Simulation summary

[r2SCAN with HSE06 band edges] 4H-carborundum, Nb-for-C substitution, site 2a, first shell 4 × Si at 1.89 Å on average, in the dopant's best-case growth limit, with Nb at -1.08 eV and C at -0.33 eV versus their elemental reference phases (remark: not converged with the cell's size; not checked against measurements): formation energy E_f of the defect with charge -2 for a Fermi level at the top of the valence band = 16.64 eV
[r2SCAN with HSE06 band edges] MgZn₇Se₈ in F4̄3m, #216, Bi-for-Se substitution, site 16e of an ordered alloy, 4 Zn neighbours, ⟨d⟩ = 2.47 Å, most favourable growth regime, elemental-referenced chemical potentials of 0 eV (Bi) and -1.7 eV (Se) (remark: not checked against measurements): formation energy E_f of the defect with charge +2 for a Fermi level at the top of the valence band = 0.47 eV, formation energy E_f of the defect with charge +1 for a Fermi level at the top of the valence band = 0.73 eV, formation energy E_f of the defect with charge 0 for a Fermi level at the top of the valence band = 1.53 eV, formation energy E_f of the defect with charge -1 for a Fermi level at the top of the valence band = 2.89 eV, energy of defect formation with the Fermi level at the gap centre = 1.53 eV
[r2SCAN with HSE06 band edges + a polaron self-interaction correction] HfZrO₄ (hafnium zirconate) in Cmmm, #65, Cd-for-Hf substitution, optimal growth conditions for doping, Cd at -1.42 eV and Hf at -9.21 eV on a chemical-potential scale where the pure elements are 0 (remark: the host itself is unstable; the chemical potentials are unsure; not checked against measurements): formation energy E_f of the defect with charge -1 for a Fermi level at the top of the valence band = 4.42 eV
[r2SCAN with HSE06 band edges] YAl3N4 in Cm, vanadium (V, which isn't a vacancy) on Y's site, an ordered alloy, in the growth that favours it most, with chemical potentials relative to the elements of -0.57 eV for V and -1.79 eV for Y (remark: the host itself is unstable; the chemical potentials are unsure; not checked against measurements): formation energy E_f of the defect with charge +2 for a Fermi level at the top of the valence band = -5.18 eV, formation energy E_f of the defect with charge +1 for a Fermi level at the top of the valence band = -3.50 eV, formation energy E_f of the defect with charge 0 for a Fermi level at the top of the valence band = -0.82 eV, formation energy E_f of the defect with charge -1 for a Fermi level at the top of the valence band = 3.14 eV, energy of defect formation with the Fermi level at the gap centre = -1.65 eV
[r2SCAN+rVV10 with HSE06 band edges] B1 lead monosulfide, Fe interstitial, dopant-favourable growth limit, μ_Fe − μ_Fe(elemental) = 0 eV (remark: a lower state may be missing; not checked against measurements): formation energy E_f of the defect with charge +3 for a Fermi level at the top of the valence band = 0.52 eV, formation energy E_f of the defect with charge +2 for a Fermi level at the top of the valence band = 0.67 eV, formation energy E_f of the defect with charge +1 for a Fermi level at the top of the valence band = 1.35 eV, energy of defect formation with the Fermi level at the gap centre = 1.47 eV
[r2SCAN with HSE06 band edges] cubic dysprosium sesquioxide, Li-for-Dy substitution, site 8a, first shell 6 × O at 2.28 Å on average, in the dopant's best-case growth limit, with Li at -2.46 eV and Dy at -7.83 eV versus their elemental reference phases (remark: the guest's 4f shell is frozen; not checked against measurements): formation energy E_f of the defect with charge +3 for a Fermi level at the top of the valence band = 2.27 eV, formation energy E_f of the defect with charge +2 for a Fermi level at the top of the valence band = 2.08 eV, formation energy E_f of the defect with charge +1 for a Fermi level at the top of the valence band = 3.01 eV, formation energy E_f of the defect with charge -2 for a Fermi level at the top of the valence band = 6.57 eV, energy of defect formation with the Fermi level at the gap centre = 1.11 eV
[HSE06] B-Nb2O5 in C2/c, Cu on Nb's site, with the pure elements as reservoirs (remark: a hybrid suits this metal reservoir poorly; not checked against measurements): formation energy E_f of the defect with charge -4 for a Fermi level at the top of the valence band = 20.06 eV
[r2SCAN with HSE06 band edges] corundum-type gallium sesquioxide, Pt interstitial, dopant-favourable growth limit, μ_Pt − μ_Pt(elemental) = 0 eV (remark: a lower state may be missing; an unsure finite-size correction; not checked against measurements): formation energy E_f of the defect with charge +3 for a Fermi level at the top of the valence band = -1.65 eV